- Pt in place of one Si atom 5.0 Å below the Si/Ti-terminated TiSi(210) surface, axes b < c < a: BEEF-vdW on rescaled rev-vdW-DF2 geometries (remark: the same calculation in rev-vdW-DF2 missed its lab check on pure metals) ΔE_sub (Pt from Pt(s), Si to Si(s)) 0.65 eV
- bare In0.5Ga0.5As(110), recoil ejection of Ga from the surface, kick along the outward normal to the Ga atom, which has 3 Ga-As bonds to the surface and lies 0.84 Å below the highest atom, 1.46 nm² cell at 0 K, one trajectory after a recoil of 6.373 eV: r2SCAN molecular dynamics restoring force on Ga at 113.87 fs 1.06 eV/Å, restoring force on Ga at 139.46 fs 0.87 eV/Å, restoring force on Ga at 169.72 fs 0.49 eV/Å, restoring force on Ga at 198.54 fs 0.29 eV/Å
- Hf(HN(CH3)2)(N(CH3)2)Cp(NH) adsorbed on Hf/N-terminated HfN(100): rev-vdW-DF2 (remark: some starts fell apart, so it may be short-lived) Bader charge on the adsorbate (net) -1.08 e, adsorbate-induced work function change, one adsorbate per 1.54 nm² -0.58 eV, ω_max of the adsorbate (harmonic) 3403 1/cm
- perovskite BaZrO3 with 1 Zr replaced by Zn and 2 Ba by La in a supercell of 8 formula units, lowest arrangement found, stress-free, space group P1, pseudocubic axes a ≤ b ≤ c, single domain at 0 K and fixed strain: DFT (LDA) (remark: the same calculation in r2SCAN+rVV10 missed its lab check; the cell is polar, so this may be a frozen ferroelectric's response) minimum principal static relative permittivity 36.3, intermediate principal value of the static permittivity tensor 37.5, highest principal value of the static permittivity tensor 47.3
- amorphous Ga-Zn-O with Ga:Zn = 1:5, Zn atom (bonded to 4 O at 1.88 to 2.10 Å) (the lower in coupling of 2 such), defect-free, quenched sample 5: LAK on r2SCAN geometries (remark: such values missed their lab check; a learned potential made the glass) ⁶⁷Zn NQCC (C_Q) -33.1 MHz
- clean silicon (111) surface with its 2×2 adatom–rest-atom reconstruction, O atom (bonded to H and C, and to Si of the surface) of intact adsorbed MeOH, coverage 0.65 per nm²: PBEsol ΔSCF on r2SCAN+rVV10 geometries (remark: the real surface's full reconstruction is left out; less sure, as electrons probably drifted into a level that the hole pulls down) binding energy Eb of the oxygen 1s level with respect to the vacuum level of the surface without adsorbates (calibrated to one measured line) 539.81 eV
- lone Ag adatom on bare wurtzite ZnO(10-10): transition-state theory on HSE06//r2SCAN+rVV10 with r2SCAN+rVV10's prefactor (remark: the same calculation in r2SCAN+rVV10 missed its lab check on barriers) k_hop per path along the easiest direction (T = 25 °C) 7.2e+09 s⁻¹, k_hop per path along the easiest direction (T = 100 °C) 1.9e+10 s⁻¹
- corundum (Al2O3), La–vacancy defect pair (La_Al–V_O), charge -1, spin 1/2, about C1 symmetry, nucleus: Al with 5 O at 1.85 to 2.08 Å, 2.85 Å from the atom with the most spin: PBEsol on HSE06 geometries (remark: the isotropic part lacks core polarization) a_iso(²⁷Al) 226 MHz, axial part b of the aluminum-27 hyperfine interaction (A∥ = A_iso + 2b) 8.37 MHz